Task: estimate the HSE06 on r²SCAN geometries result for a Ga atom (bonded to 5 O; to 4 O without the defect; 3.97 Å from the defect) at interstitial H (charge -1; as a hydroxyl; nearest metals Ga at 2.2 Å, In at 2.6 Å, Ga at 2.8 Å, Ga at 2.8 Å and Ga at 3.1 Å) in In-Ga-O in the amorphous phase (In:Ga at. ratio 1:5) (remark: such values missed their lab check; a learned potential made the glass; metals trap two of the electrons, and in HSE06 such forms are almost never as stable as charge +1; includes a lasting rearrangement of the glass).
Answer: C_Q (e²qQ/h) of ⁷¹Ga 10.3 MHz

Q: What does r2SCAN give for a Ga atom (bonded to 4 O; 3.97 Å from the defect) at an O vacancy with two H 3.4 and 5.8 Å away (charge +2; as one H on metal and a hydroxyl; the missing O was bonded to 2 Ga and 1 Zn; the metals nearest to the vacant site are Ga at 1.7 Å, Ga at 2.0 Å, Zn at 2.2 Å, Ga at 3.3 Å and Zn at 3.4 Å) in amorphous Ga-Zn oxide (Ga:Zn = 2:1) (remark: such values missed their lab check; a learned potential made the glass; includes a lasting rearrangement of the glass)?
A: The C_Q (e²qQ/h) of ⁷¹Ga is 17.8 MHz and the asymmetry parameter of the nuclear quadrupole interaction is 0.36.

Task: estimate the LAK on r²SCAN geometries result for a Ga atom (bonded to 4 O; 3.07 Å from the defect) at an O vacancy with one H 2.0 Å away (charge -1; as H on metal; the missing O was bonded to 1 In and 2 Ga; the metals nearest to the vacant site are In at 1.5 Å, Ga at 2.0 Å, Ga at 2.6 Å, Zn at 3.3 Å and Ga at 3.4 Å) in amorphous 2:3:1 indium-gallium-zinc oxide (remark: such values missed their lab check; a learned potential made the glass; it may ionize in a larger cell; metals trap two of the electrons, and in HSE06 such forms are almost never as stable as charge +1).
Answer: C_Q (e²qQ/h) of ⁷¹Ga -20.7 MHz

Q: What does r2SCAN give for a Ga atom (bonded to 4 O; 3.34 Å from the defect) at an O vacancy with two H 3.5 and 4.1 Å away (charge 0; as two H on metals; the missing O was bonded to 1 In and 2 Ga; the metals nearest to the vacant site are Ga at 2.0 Å, In at 2.0 Å, Ga at 2.3 Å, In at 3.0 Å and In at 3.5 Å) in In-Ga-O in the amorphous phase (In:Ga at. ratio 1:2) (remark: such values missed their lab check; a learned potential made the glass)?
A: The C_Q (e²qQ/h) of ⁷¹Ga is -13.1 MHz and the asymmetry parameter of the nuclear quadrupole interaction is 0.88.

Q: What does HSE06 on r²SCAN geometries give for a Ga atom (bonded to 4 O; 3.47 Å from the defect) at an O vacancy (charge 0; the missing O was bonded to 3 Ga; nearest metals Ga at 1.5 Å, Ga at 1.7 Å, Ga at 2.5 Å, Ga at 3.3 Å and Ga at 3.5 Å) in amorphous 1:4:1 indium-gallium-zinc oxide (remark: such values missed their lab check; a learned potential made the glass)?
A: The C_Q (e²qQ/h) of ⁷¹Ga is 13.6 MHz.

Task: estimate the HSE06 on r²SCAN geometries result for a Ga atom (bonded to 4 O; 3.88 Å from the defect) at an O vacancy (charge +2; the missing O was bonded to 2 Ga and 1 Zn; nearest metals Zn at 2.5 Å, Ga at 2.9 Å, Ga at 2.9 Å, Zn at 2.9 Å and Ga at 3.1 Å) in Ga-Zn-O in the amorphous phase (Ga:Zn at. ratio 1:1) (remark: such values missed their lab check; a learned potential made the glass; includes a lasting rearrangement of the glass).
Answer: C_Q (e²qQ/h) of ⁷¹Ga -6.9 MHz

Task: estimate the r2SCAN result for a Ga atom (bonded to 4 O; 3.69 Å from the defect) at interstitial H (charge +1; as a hydroxyl; nearest metals Zn at 2.4 Å, In at 2.5 Å, Zn at 2.5 Å, In at 2.6 Å and Zn at 2.7 Å) in amorphous In-Ga-Zn oxide (In:Ga:Zn = 1:1:4) (remark: such values missed their lab check; a learned potential made the glass; includes a lasting rearrangement of the glass).
Answer: C_Q (e²qQ/h) of ⁷¹Ga -27.3 MHz and asymmetry parameter of the nuclear quadrupole interaction 0.39

Q: What does LAK on r²SCAN geometries give for a Ga atom (with a share of the trapped electrons; neighbours O at 1.89, 1.94 and 2.00 Å; nearest metal Ga at 2.41 Å; 2.54 Å from the defect) at interstitial H (charge -1; as a hydroxyl; nearest metals Zn at 2.5 Å, Ga at 2.5 Å, Ga at 2.6 Å, Ga at 2.6 Å and Ga at 2.8 Å) in Ga-Zn-O in the amorphous phase (Ga:Zn at. ratio 5:1) (remark: such values missed their lab check; a learned potential made the glass; metals trap two of the electrons)?
A: The C_Q (e²qQ/h) of ⁷¹Ga is -30.5 MHz and the asymmetry parameter of the nuclear quadrupole interaction is 0.41.

Q: What does HSE06 on r²SCAN geometries give for a Ga atom (with a share of the trapped electrons; neighbours O at 1.92, 1.94 and 1.97 Å; nearest metal Zn at 2.41 Å; 1.82 Å from the defect) at an O vacancy holding one H (charge -1; as H on metal; the missing O was bonded to 1 In, 1 Ga and 1 Zn; nearest metals Ga at 1.8 Å, Zn at 1.9 Å, Zn at 2.5 Å, In at 2.7 Å and Ga at 3.6 Å) in amorphous 2:1:2 indium-gallium-zinc oxide (remark: such values missed their lab check; a learned potential made the glass; it may ionize in a larger cell; metals trap two of the electrons, and in HSE06 such forms are almost never as stable as charge +1)?
A: The C_Q (e²qQ/h) of ⁷¹Ga is -28.7 MHz and the asymmetry parameter of the nuclear quadrupole interaction is 0.41.

Task: estimate the r2SCAN result for a Ga atom (bonded to 6 O at 1.90 to 2.17 Å) in amorphous In-Ga-Zn oxide (In:Ga:Zn = 3:1:1) (defect-free, quenched sample 5) (remark: such values missed their lab check; a learned potential made the glass).
Answer: C_Q (e²qQ/h) of ⁷¹Ga 7.2 MHz and asymmetry parameter of the nuclear quadrupole interaction 0.84

Task: estimate the r2SCAN result for a Ga atom (bonded to 4 O; 3.45 Å from the defect) at interstitial H (charge -1; as H on metal; nearest metals In at 1.8 Å, In at 1.8 Å, Ga at 3.0 Å, Ga at 3.1 Å and In at 3.3 Å) in In-Ga-O in the amorphous phase (In:Ga at. ratio 2:1) (remark: such values missed their lab check; a learned potential made the glass; usually not the lowest form at this charge).
Answer: C_Q (e²qQ/h) of ⁷¹Ga -14.5 MHz and asymmetry parameter of the nuclear quadrupole interaction 0.64

Q: What does r2SCAN give for a Ga atom (bonded to 4 O; to 5 O without the defect; 3.63 Å from the defect) at interstitial H (charge -1; as H on metal; nearest metals Zn at 1.6 Å, In at 1.9 Å, Zn at 2.5 Å, Ga at 3.5 Å and Ga at 3.5 Å) in amorphous InGaZnO4 (remark: such values missed their lab check; a learned potential made the glass; usually not the lowest form at this charge)?
A: The C_Q (e²qQ/h) of ⁷¹Ga is -24.2 MHz and the asymmetry parameter of the nuclear quadrupole interaction is 0.87.

Task: estimate the r2SCAN result for a Ga atom (bonded to 4 O at 1.82 to 1.89 Å) (the 2nd highest in coupling of 3 such) in amorphous 1:2:1 indium-gallium-zinc oxide (sample 6, generated by quenching, no defect introduced) (remark: such values missed their lab check; a learned potential made the glass).
Answer: C_Q (e²qQ/h) of ⁷¹Ga 13.7 MHz and asymmetry parameter of the nuclear quadrupole interaction 0.60

Q: What does HSE06 on r²SCAN geometries give for a Ga atom (bonded to 4 O; 3.65 Å from the defect) at interstitial H (charge +1; as a hydroxyl; nearest metals Zn at 2.3 Å, Zn at 2.4 Å, Ga at 2.5 Å, Zn at 2.5 Å and Zn at 2.5 Å) in Ga-Zn-O in the amorphous phase (Ga:Zn at. ratio 1:2) (remark: such values missed their lab check; a learned potential made the glass)?
A: The C_Q (e²qQ/h) of ⁷¹Ga is -21.3 MHz.

Q: What does LAK on r²SCAN geometries give for a Ga atom (bonded to 5 O; 3.44 Å from the defect) at an O vacancy holding one H (charge -1; as H on metal; the missing O was bonded to 3 Ga; nearest metals Ga at 1.6 Å, Ga at 1.9 Å, Ga at 2.1 Å, Ga at 3.2 Å and Ga at 3.4 Å) in amorphous Ga2O3 (remark: such values missed their lab check; a learned potential made the glass; metals trap two of the electrons)?
A: The C_Q (e²qQ/h) of ⁷¹Ga is -18.8 MHz.

Task: estimate the LAK on r²SCAN geometries result for a Ga atom (bonded to 4 O; 3.57 Å from the defect) at an O vacancy with one H 2.9 Å away (charge -1; as H on metal; the missing O was bonded to 2 In, 1 Ga and 1 Zn; the metals nearest to the vacant site are Ga at 1.6 Å, In at 1.9 Å, Zn at 2.3 Å, In at 2.3 Å and Zn at 3.0 Å) in amorphous In-Ga-Zn oxide (In:Ga:Zn = 2:1:1) (remark: such values missed their lab check; a learned potential made the glass; it may ionize in a larger cell; metals trap two of the electrons, and in HSE06 such forms are almost never as stable as charge +1).
Answer: C_Q (e²qQ/h) of ⁷¹Ga -23.1 MHz